Task: estimate the HISS result for CrFeIr2 (Pmmm) (+3% biaxial strain in the (001) plane) (remark: doubtful: the run may have ended in a false, metastable or unconverged electronic or spin state).
Answer: maximum local spin moment 3.606 μ_B

Task: estimate the M06-HF result for tetragonal silver gold indium telluride (AgAuIn2Te4) (#121).
Answer: computed direct gap Eg,dir 5.055 eV

Q: What does PET-OMat-S (machine-learned potential) give for hexagonal intermetallic SrAu2 (#191)?
A: The GH is 14.25 GPa, the polycrystalline Young's modulus (Hill) is 38.72 GPa, the elastic stiffness coefficient c11 is 95.54 GPa, the elastic stiffness coefficient c12 is 72.53 GPa, the elastic stiffness coefficient c13 is 29.77 GPa and the elastic stiffness coefficient c33 is 37.50 GPa.

Task: estimate the PBEsol result for AlGaN2 (P-3m1).
Answer: hole conductivity effective mass (directional harmonic mean) 0.772 m0 and optical transition energy (median) 7.782 eV

Q: What does GW (G0W0@r2SCAN) give for tetragonal ordered Ga0.2Al0.8N (#82) (uniaxial [110] strain of +3%, laterally clamped)?
A: The computed direct gap Eg,dir is 5.057 eV.

Q: What does GFN1-xTB (tight binding) give for hexagonal WSSe (#187) (biaxial ε∥ = +0.5%, (0001) plane) (remark: doubtful: it relaxed to a cell whose proportions differ from the given one's by over 8%)?
A: The hole conductivity effective mass (directional harmonic mean) is 1.153 m0, the strain energy is 0.606 meV/atom and the mean in-plane stress σ∥ (positive = tensile) is 1.077 GPa.

Task: estimate the r2SCAN result for orthorhombic phosphorus trifluoride (PF3) (#40) (at 4 gigapascals).
Answer: computed direct gap Eg,dir 6.316 eV

Q: What does Stillinger-Weber (force field) give for orthorhombic ordered Cd0.2Hg0.8Se0.2Te0.8 (#44) (biaxial ε∥ = -1%, (001) plane)?
A: The strain energy is 1.106 meV/atom and the mean in-plane stress σ∥ (positive = tensile) is -0.548 GPa.